| Compound | Case | Theory | Remark | Result |
|---|---|---|---|---|
| gas-phase ligand substitution of MoCl₅ with SiH₃N(CH₃)₂, giving Mo(N(CH₃)₂)Cl₄ and releasing SiH₃Cl | - | r2SCAN-D4//ωB97X-D3(BJ) | not checked against measurements | enthalpy change of the reaction at 298 K -79.8 kJ mol⁻¹ |
| gas-phase reaction AlHMe2 + HF → AlHMeF + CH4 | - | ωB97M-V//PBE0-D3(BJ) | - | reaction enthalpy ΔHr at T = 298 K -191.8 kJ mol⁻¹; reaction Gibbs free energy at 298 K and 1 bar -190 kJ mol⁻¹; reaction Gibbs free energy at 500 K and 1 bar -189 kJ mol⁻¹; reaction Gibbs free energy at 700 K and 1 bar -187 kJ mol⁻¹ |
| insertion reaction MoO₂I₂ + SiH₂ → MoO₂(SiH₂I)I in the gas phase | - | CCSD(T)//ωB97X-D3(BJ) | the same calculation in ωB97M-V missed its lab check on transition metals' reaction enthalpies; a species has a lower, rearranged form; the bond is only partly broken in the product | enthalpy change of the reaction at 298 K -189.9 kJ mol⁻¹ |
| gas-phase reaction Mo(iPr-amd)3 + NH3 → Mo(NH2)(iPr-amd)2 + HiPr-amd | iPr-amd: N,N'-diisopropylacetamidinato | ωB97M-V//PBE0-D3(BJ) | not checked against measurements; a ground state's spin is unsure | reaction enthalpy ΔHr at T = 298 K 128.3 kJ mol⁻¹; reaction Gibbs free energy at 298 K and 1 bar 102 kJ mol⁻¹; reaction Gibbs free energy at 500 K and 1 bar 85 kJ mol⁻¹; reaction Gibbs free energy at 700 K and 1 bar 68 kJ mol⁻¹ |
| gas-phase reaction MoOF4 + cyclo[NHSiH2NHSiH2] → MoO(cyclo[NSiH2NHSiH2])F3 + HF | second reactant: a molecular model of a silazane ring of two Si; surface modeled: silicon nitride | ωB97M-V//ωB97X-D3(BJ) | not checked against measurements; a structure keeps a stray imaginary mode | enthalpy change of the reaction at 298 K 22.4 kJ mol⁻¹; ΔG of reaction at 100 °C and 1 bar 27.9 kJ mol⁻¹; ΔG of reaction at 200 °C and 1 bar 30.2 kJ mol⁻¹; ΔG of reaction at 300 °C and 1 bar 32.5 kJ mol⁻¹; ΔG of reaction at 400 °C and 1 bar 34.9 kJ mol⁻¹ |
| gas-phase reaction RhO2 → RhO + O | - | r2SCAN+rVV10//PBE0-D3(BJ) | not checked against measurements | reaction enthalpy ΔrH at T = 298 K 453.9 kJ mol⁻¹ |
| gas-phase reaction SiI3OC(CH3)(CHC(CH3)(O)) → CH3C(O)CHCCH2 + SiI3OH | - | PBE0-D3(BJ) | not checked against measurements | reaction enthalpy ΔrH at T = 298 K 149.0 kJ mol⁻¹; reaction entropy change, ΔSr, at 298 K and 1 bar 211 J/(mol K) |
| gas-phase reaction As(OMe)3 → AsH(OMe)2 + HCHO | - | PBE0-D3(BJ) | not checked against measurements | reaction enthalpy ΔHr at T = 298 K 134.6 kJ mol⁻¹; ΔS(298 K, 1 bar) for the reaction 155 J/(mol K) |
| gas-phase reaction MoF6 + H2O → MoF5(OH) + HF | - | ωB97M-V//PBE0-D3(BJ) | not checked against measurements | reaction enthalpy ΔHr at T = 298 K 14.0 kJ mol⁻¹; reaction Gibbs free energy at 298 K and 1 bar 8 kJ mol⁻¹; reaction Gibbs free energy at 500 K and 1 bar 4 kJ mol⁻¹; reaction Gibbs free energy at 700 K and 1 bar 0.0 kJ mol⁻¹ |
| gas-phase reaction Si(CH3)3(N(CH3)2) + Si(OH)(NH2)3 → Si(CH3)3(OSi(NH2)3) + HN(CH3)2 | second reactant: a molecular model of a silanol on nitride; surface modeled: silicon nitride | r2SCAN-D4//ωB97X-D3(BJ) | not checked against measurements | enthalpy change of the reaction at 298 K -71.6 kJ mol⁻¹ |
| ligand-exchange pathway from IrF₆ + SiH₂I₂ to IrF₅I + SiH₂FI in the gas phase | - | PW6B95-D3(BJ)//ωB97X-D3(BJ) | not checked against measurements; strong spin-orbit coupling is left out | enthalpy change of the reaction at 298 K -133.2 kJ mol⁻¹ |
| the gas-phase reaction GaH2(NEt2) → GaH2(NHEt) + C2H4 | - | ωB97M-V//PBE0-D3(BJ) | not checked against measurements | reaction enthalpy ΔHr at T = 298 K 72.3 kJ mol⁻¹; reaction Gibbs free energy at 298 K and 1 bar 22 kJ mol⁻¹; reaction Gibbs free energy at 500 K and 1 bar -13 kJ mol⁻¹; reaction Gibbs free energy at 700 K and 1 bar -48 kJ mol⁻¹ |